HSE06 ΔSCF on r2SCAN+rVV10 geometries gives an Al atom (bonded to 2 C and Cl, and to O of the surface) of intact adsorbed AlMe2Cl on hydroxylated anatase TiO2(001), with 4.7 terminal OH per nm² (coverage 0.78 per nm²) (remark: its lab check passed, but had no case like this; the real surface's full reconstruction is left out; its calibration, in a metal, may not carry over; at best metastable, as a reacted form is lower) a binding energy Eb of the aluminum 2p3/2 level with respect to the vacuum level of the surface without adsorbates (calibrated to one measured line) of 78.30 eV.
r2SCAN ΔSCF on r2SCAN+rVV10 geometries predicts that a surface Al atom (bonded to 3 N, and to O of the adsorbate; level with the adsorbate-free surface's top heavy atom) beside intact adsorbed N2O on pristine AlN(10-10) (coverage 1.08 per nm²) (remark: its lab check passed, but had no case like this; its calibration, in a metal, may not carry over) has a binding energy Eb of the aluminum 2p3/2 level with respect to the vacuum level of the surface without adsorbates (calibrated to one measured line) of 78.25 eV.